Calculated properties

Q: What does r2SCAN with semicore states give for an O atom (bonded to 1 In, 1 Ga and 2 Zn at 1.93 to 2.17 Å) in amorphous indium gallium zinc oxide with an atomic ratio of In:Ga:Zn = 5:1:3 (sample 4, generated by quenching, no defect introduced) (remark: such values missed their lab check; a learned potential made the glass)?
A: The ¹⁷O quadrupolar coupling constant C_Q is 2.09 MHz.

Q: What does r2SCAN+rVV10//rev-vdW-DF2 give for surface decomposition of Ru(C6H6)* to Ru* + C6H6* over Ru(10-15) (remark: the same calculation in rev-vdW-DF2 missed its lab check)?
A: The barrier height from the adsorbed reactant to the transition state is 0.86 eV.

Task: estimate the r2SCAN+rVV10//rev-vdW-DF2 result for the decomposition of adsorbed Ir(cyclo[CCHCHCHCH])(1,5-cyclooctadiene) to adsorbed Ir(1,5-cyclooctadiene) and adsorbed cyclo[CCHCHCHCH] on the (111) surface of iridium (cod: 1,5-cyclooctadiene) (remark: this method puts whole depositions too far uphill).
Answer: reaction energy for separately adsorbed reactants and products 0.52 eV

Task: estimate the r2SCAN+rVV10//rev-vdW-DF2 result for the reaction C2H6* → 2 CH3* on Al-terminated γ-TiAl(110) (remark: not checked against measurements; the slab's lower magnetic state isn't used).
Answer: reaction energy for separately adsorbed reactants and products 0.70 eV

Q: What does r2SCAN meta-GGA give for N on O's site in InGaZnO4 in P2/m (with its cations ordered, on the O site with 2 Ga + 2 Zn neighbours at a mean 2.03 Å, net spin 1 μB at charge 0 and 0 μB at charge -1) (remark: such barriers missed their lab check, and real ones can be far lower)?
A: The classical electron capture barrier at charge 0 from the configuration coordinate diagram is 0.06 eV, the Marcus-theory energy barrier to electron capture, initial charge 0 is 0.04 eV, the Eb,p (classical, CC diagram, q = -1 before capture) is 0.13 eV and the Marcus barrier height for hole trapping at the defect with charge -1 is 0.05 eV.

Q: What does HSE06 ΔSCF on r2SCAN+rVV10 geometries give for a surface Y atom (bonded to 5 O, and to O of the adsorbate; 1.0 Å below the adsorbate-free surface's top heavy atom; one of 3 alike) beside reacted acetic acid (split into C2H3O2 (on Y) and H (on O)) on clean bixbyite Y2O3(111) surface (0.52 nm⁻² coverage) (remark: its lab check passed, but had no case like this; other products may be lower; less sure for a transition metal in a compound)?
A: The XPS chemical shift of Y 3d5/2 from the substrate component is 0.29 eV.

Task: estimate the r2SCAN+rVV10 result for the etch step (*Si)Si(OH)3 + H2O(g) → *SiH + Si(OH)4(g) (H2O breaking the last Si-Si back bond; once the site has reacted with 2 H2O) on (2×1) Si(100) with H on every dimer atom, one each (A = 1.18 nm² per surface cell).
Answer: ZPE correction to the activation energy from the adsorbed state 0.01 eV, ΔZPE‡ (separated reactants → TS) 0.11 eV, zero-point energy contribution to the adsorption energy prior to reaction 0.1 eV and zero-point correction to ΔEr, non-interacting reactants to non-interacting products -0.01 eV

Task: estimate the r2SCAN meta-GGA result for a Zn atom (neighbours O at 1.89, 1.95 and 2.01 Å; nearest metal Ga at 2.62 Å; 2.51 Å from the defect) at an O vacancy holding one H (charge 0; as H on metal; the missing O was bonded to 2 Ga and 1 Zn; nearest metals Ga at 1.6 Å, Ga at 1.9 Å, Zn at 2.5 Å, Zn at 3.0 Å and Zn at 3.3 Å) in non-crystalline Ga-Zn oxide of metal composition Ga:Zn = 1:1 (remark: a learned potential made the glass; this form is never the stable one in HSE06).
Answer: Ns↑ − Ns↓ in the atom's PAW sphere 0.025 electrons, p-electron spin moment of the atom within its PAW sphere 0.049 electrons and nd↑ − nd↓ in the atom's PAW sphere 0.023 electrons